{"compound": "schuetteite (Hg3SO6)", "space_group": "#152", "system": "biaxially strained by -1.2% in the (0001) plane", "method": "rev-vdW-DF2", "electron band mass [m_e]": 0.40}
{"compound": "CoSbO3", "space_group": "#99", "system": "biaxially strained by -1.6% in the (001) plane", "method": "rev-vdW-DF2", "strain along the (001) plane normal [%]": 1.323}
{"compound": "La2YAl3O9", "space_group": "P-3m1", "system": "-0.8% uniaxial strain along [11-20]", "method": "r2SCAN+D3(BJ)-ATM", "ΔE vs. the undeformed cell [meV/atom]": 0.806, "σ_uniaxial (tensile > 0) [GPa]": -3.088}
{"compound": "ScNb2VB4", "space_group": "#1", "system": "P1-type order, 50% pairs of dissimilar atoms", "method": "vdW-DF-cx", "remark": "doubtful: it includes the strain energy of another functional's geometry", "relative energy E_rel (reference: Amm2 ordering) [meV/atom]": -17.77}
{"compound": "AgAlO2", "space_group": "P63/mmc", "system": "+3% biaxial strain in the (0001) plane", "method": "GW (G0W0@PBEsol)", "calculated smallest direct gap [eV]": 4.140}
{"compound": "MgSn3O4", "space_group": "#8", "method": "DFT-PBE", "softest optical mode frequency at q = 0 (negative if unstable) [cm⁻¹]": 58.68}
{"compound": "bismuth pentafluoride", "space_group": "#87", "method": "PBE+D3(BJ)", "total (electronic + ionic) dielectric constant": 7}
{"compound": "SnGe2", "space_group": "P-3m1", "method": "DFT-PBE", "cell volume per atom [Å³/atom]": 28}
{"compound": "Ba3AsPO8", "space_group": "#160", "system": "uniaxial strain ε = +1.5% along [0001]", "method": "HSE06@PBE", "calculated band gap [eV]": 6.4}
{"compound": "La2YLuO6", "space_group": "#156", "system": "P3m1-type order, 20% pairs of dissimilar atoms", "method": "SevenNet-0 (machine-learned potential)", "cell volume per atom [Å³/atom]": 15}
{"compound": "PtReTe4", "space_group": "#10", "method": "rev-vdW-DF2", "average distance from the Te site to its 3 nearest neighbors [Å]": 2.710}
{"compound": "Ti3Ni3Ge2Si", "space_group": "#174", "method": "DFT-PBEsol", "calculated band gap [eV]": 0.0}
{"compound": "AlB2P3", "space_group": "#38", "method": "rVV10", "ρ_calc [g/cm³]": 2.050, "average distance from each atom to its closest neighbor [Å]": 1.928, "unit-cell edge length a [Å]": 7.365, "lattice constant b [Å]": 3.394, "unit-cell edge length c [Å]": 18.35, "mean first-shell distance at the P site [Å]": 1.898}
{"compound": "Mo3InSe3", "space_group": "#176", "system": "uniaxial strain ε = -1.5% along [11-20]", "method": "DFT (LDA)", "ΔE vs. the undeformed cell [meV/atom]": 0.605, "σ_uniaxial (tensile > 0) [GPa]": -0.629}
{"compound": "ordered W0.5Mo0.5Te2", "space_group": "#31", "method": "DFT (LDA)", "formation energy [eV atom⁻¹]": -0.2}
{"compound": "GaVS4", "space_group": "#65", "method": "PET-MAD-S 1.6 (machine-learned potential)", "cell volume per atom [Å³/atom]": 19}